Simulation summary

r2SCAN on HSE06 geometries gives Hf-site Ca paired with Hf-site W (Ca_Hf–W_Hf) in monoclinic hafnia (space group P2₁/c, monoclinic) (charge +1, spin 1/2, about C1 symmetry, nucleus: Hf with 7 O at 2.05 to 2.26 Å, 3.78 Å from the atom with the most spin) (remark: this charge is never the stable one; the isotropic part lacks core polarization) an A_iso(¹⁷⁷Hf) of -4.35 MHz and an axial part (A∥ − A_iso)/2 of the ¹⁷⁷Hf hyperfine tensor of 0.04 MHz.